Computed values

PBE0-D3(BJ)/SMD//B3LYP-D4 predicts that the aqueous cleavage of the V-O bond of VO(OH)2-OVO(OH)2 (a cluster model of V2O5) by HF with H3O⁺ (3 further explicit waters, etchant at 1 mol/L, its parts already together, a path on which the metal first binds the new group) (remark: this method missed its lab check; the metal has fewer neighbors than in many solids, so may react far more easily than its film; the metal may hold too few waters; ωB97M-V's barriers on metals are below measured ones; forms with a further bridge, which can be much lower, were left out) has a Δ‡G at 25 °C (greatest increase from the reactants or any preceding local minimum) of 55.7 kJ/mol and a log10 of the reaction rate per bond in 1/s from the Eyring equation at 25 °C with the preassociated etchant complex at 1 M of 3.0.

ωB97M-V/SMD//B3LYP-D4 gives the aqueous oxidation of the In-N bond of InCl2(H2O)-NH2 (a cluster model of InN) by Br2 (3 further explicit waters, etchant at 1 mol/L, multistep oxidation) (remark: this method missed its lab check; rough, as its top isn't a saddle; the metal has fewer neighbors than in many solids, so may react far more easily than its film; the metal may hold too few waters; ωB97M-V's barriers on metals are below measured ones) a Δ‡G at 25 °C (greatest increase from the reactants or any preceding local minimum) of 69.8 kJ/mol and a log10 of the per-bond transition state theory rate in s⁻¹ at 25 °C in 1 M etchant of 0.6.

ωB97M-V/C-PCM//B3LYP-D4 gives the Zn(OH)(H2O)2-OZn(OH)(H2O)2 + H2PO4⁻ reaction in water (Zn-O cleavage, cluster model of In, Ga, Zn or Sn oxide, e.g. IGZO, ITO) (3 additional explicit water molecules, 1 M etchant, alternative to the lowest pathway found, incoming group binds to the metal first) (remark: this method missed its lab check; the metal has fewer neighbors than in many solids, so may react far more easily than its film; the metal may hold too few waters; ωB97M-V's barriers on metals are below measured ones; forms with a further bridge, which can be much lower, were left out) a Δ‡G at 25 °C (greatest increase from the reactants or any preceding local minimum) of 33.9 kJ/mol.

PBE0-D3(BJ)/SMD//B3LYP-D4 predicts that hydrolytic cleavage of the Si-C linkage of Si(OH)3-C2H5 by H3O⁺(aq) (cluster model, low-k film as deposited or plasma-treated) (3 added explicit waters, c(etchant) = 1 mol/L, direct no-adduct path instead of the lowest path located) (remark: this method missed its lab check; probably too high, as the hydronium must stay beside the bond) has a Δ‡G at 25 °C (greatest increase from the reactants or any preceding local minimum) of 189.4 kJ/mol.

LC-ωPBE-D3(BJ)/SMD//B3LYP-D4 predicts that the Ge-Ge bond of the germanium cluster model GeH(GeH3)(OH)-GeH3 undergoing oxidation by H2O2 plus HCl in aqueous solution (+3 explicit H2O, [preassociated etchant] = 1 M, stepwise oxidation) (remark: this method missed its lab check; ωB97M-V's barriers for Ge and SiGe are far above those from measured etch rates) has a Δ‡G at 25 °C (greatest increase from the reactants or any preceding local minimum) of 142.7 kJ/mol and a log10 of the reaction rate per bond in 1/s from the Eyring equation at 25 °C with the preassociated etchant complex at 1 M of -12.2.

LC-ωPBE-D3(BJ)/SMD//B3LYP-D4 predicts that the aqueous Si(GeH3)3-OH + HF + H3O⁺ reaction (Si–O cleavage, SiGe cluster model) (1 M pre-complexed etchant, +3 explicit H2O, associative route) (remark: this method missed its lab check; rough, as its top isn't a saddle) has a Δ‡G at 25 °C (greatest increase from the reactants or any preceding local minimum) of 45.1 kJ/mol and a log10 of the reaction rate per bond in 1/s from the Eyring equation at 25 °C with the preassociated etchant complex at 1 M of 4.9.

ωB97M-V/SMD//B3LYP-D4 gives the splitting of the germanium–oxygen bond of Ge(OH)F2-OSiH3, a cluster mimicking the oxide formed from SiGe, by a water molecule in aqueous solution (associative mechanism, in pure water, 3 extra water molecules treated explicitly) (remark: this method missed its lab check) a free energy of activation ΔG_act (25 °C, max. rise from reactants or any prior minimum, even off-path) of 26.1 kJ/mol and a lg(k/s⁻¹) per bond from Eyring theory in pure H2O at 25 °C of 8.2.

ωB97M-V/C-PCM//B3LYP-D4 gives Si–N bond cleavage in the silicon nitride cluster model SiF3-N(SiH3)2 by HF with H3PO4 in aqueous solution (1 M pre-complexed etchant, +3 explicit H2O, associative route) (remark: this method missed its lab check; another of the molecules may react from a side branch more easily; ωB97M-V's Si-N barriers are far below those from measured etch rates) a Δ‡G at 25 °C (greatest increase from the reactants or any preceding local minimum) of 43.0 kJ/mol.

ωB97M-V/C-PCM//B3LYP-D4 predicts that HF attack on a Ga(OH)2(H2O)-AsH2 cluster representing GaAs with Ga–As bond rupture in aqueous medium (microsolvated by 4 extra waters, 1 mol/L etchant, metal binds the entering ligand first) (remark: this method missed its lab check; the metal has fewer neighbors than in many solids, so may react far more easily than its film; the metal may hold too few waters; ωB97M-V's barriers on metals are below measured ones) has a Δ‡G at 25 °C (greatest increase from the reactants or any preceding local minimum) of 91.4 kJ/mol and a log10 of the per-bond transition state theory rate in s⁻¹ at 25 °C in 1 M etchant of -3.2.

ωB97M-V/SMD//B3LYP-D4 predicts that the reaction in which OH⁻, accompanied by N(CH3)4⁺, splits the Si–N bond of the silicon nitride model fragment Si(OH)3-NHSi(OH)3 in an aqueous medium (1 M pre-complexed etchant, +3 explicit H2O, associative route) (remark: this method missed its lab check; ωB97M-V's Si-N barriers are far below those from measured etch rates) has a Δ‡G at 25 °C (greatest increase from the reactants or any preceding local minimum) of 55.3 kJ/mol and a log10 of the reaction rate per bond in 1/s from the Eyring equation at 25 °C with the preassociated etchant complex at 1 M of 3.1.

ωB97M-V/C-PCM//B3LYP-D4 gives H2F3⁻-mediated Si–N bond breaking in the Si(NHSiH3)F2-NHSiH3 cluster model of silicon nitride in water (extra explicit waters: 3, etchant: 1 M, mechanism: associative) (remark: this method missed its lab check; rough, as its top isn't a saddle; ωB97M-V's Si-N barriers are far below those from measured etch rates) a Δ‡G at 25 °C (greatest increase from the reactants or any preceding local minimum) of 53.6 kJ/mol and a log10 of the per-bond transition state theory rate in s⁻¹ at 25 °C in 1 M etchant of 3.4.

ωB97M-V/C-PCM//B3LYP-D4 predicts that the aqueous cleavage of the Al-O bond of Al(OH)2(H2O)-OAl(OH)2(H2O) (a cluster model of Al2O3) by acetic acid (3 further explicit waters, etchant at 1 mol/L, a path on which the metal first binds the new group) (remark: this method missed its lab check; the metal has fewer neighbors than in many solids, so may react far more easily than its film; the metal may hold too few waters; ωB97M-V's barriers on metals are below measured ones; forms with a further bridge, which can be much lower, were left out) has a Δ‡G at 25 °C (greatest increase from the reactants or any preceding local minimum) of 57.9 kJ/mol and a log10 of the per-bond transition state theory rate in s⁻¹ at 25 °C in 1 M etchant of 2.7.

r2SCAN-D4/SMD//B3LYP-D4 predicts that the aqueous cleavage of the Si-O bond of SiH(OSiH3)2-OSiH3 (a cluster model of hydrogen silsesquioxane) by HF2⁻ (3 further explicit waters, etchant at 1 mol/L, an alternative to the lowest path found, associative path) (remark: this method missed its lab check; rough, as a constrained structure stands in for a saddle) has a Δ‡G at 25 °C (greatest increase from the reactants or any preceding local minimum) of 45.2 kJ/mol.

PBE0-D3(BJ)/SMD//B3LYP-D4 gives the aqueous cleavage of the Si-Br bond of Si(SiH3)3-Br (a cluster model of silicon after a halogen's etch) by water (helped by F⁻) (extra explicit waters: 3, etchant: 1 M, mechanism: associative) (remark: this method missed its lab check; rough, as its top isn't a saddle) a Δ‡G at 25 °C (greatest increase from the reactants or any preceding local minimum) of 29.2 kJ/mol and a log10 of the per-bond transition state theory rate in s⁻¹ at 25 °C in 1 M etchant of 7.7.

ωB97M-V/SMD//B3LYP-D4 gives the aqueous SiF3-NHSi(CH3)3 + HF + H3O⁺ reaction (Si–N cleavage, SiCN cluster model) (1 M pre-complexed etchant, +3 explicit H2O, associative route) (remark: this method missed its lab check; another path, with a much lower barrier, may be taken instead; ωB97M-V's Si-N barriers are far below those from measured etch rates) a free energy of activation ΔG_act (25 °C, max. rise from reactants or any prior minimum, even off-path) of 70.9 kJ/mol and a log10 of the reaction rate per bond in 1/s from the Eyring equation at 25 °C with the preassociated etchant complex at 1 M of 0.4.

LC-ωPBE-D3(BJ)/SMD//B3LYP-D4 predicts that HF attack on a Si(GeH3)(OH)2-GeH3 cluster representing SiGe with Si–Ge bond rupture in aqueous medium (associative alternative to the lowest reaction path identified, at 1 M etchant with 2 more explicit waters) (remark: this method missed its lab check; ωB97M-V's barriers for Ge and SiGe are far above those from measured etch rates) has a Δ‡G at 25 °C (greatest increase from the reactants or any preceding local minimum) of 91.4 kJ/mol.